Computed values

- TiI4 adsorbed on Al-terminated γ-TiAl(110) precovered with 6.6 I per nm², A = 1.37 nm²: rev-vdW-DF2 (remark: the surface itself rearranges; may include a further rebuilding of the surface) longest titanium-iodine bond length in the adsorbate 2.56 Å